DFT results

Er5S7 (C2/m) | r²SCAN | reflection dip wavelength λ_dip: 600 nm | R_min at the reflectivity dip: 14 %
monoclinic C12H6O2S2 (P2_1/c) | r²SCAN+rVV10 | B/G ratio: 2.18 | longitudinal acoustic velocity: 3.58 km s⁻¹ | S-wave velocity VS: 1.91 km s⁻¹ | Debye-averaged speed of sound: 2.14 km s⁻¹ | ΘD: 286 K | theoretical minimum κL: 0.84 W/mK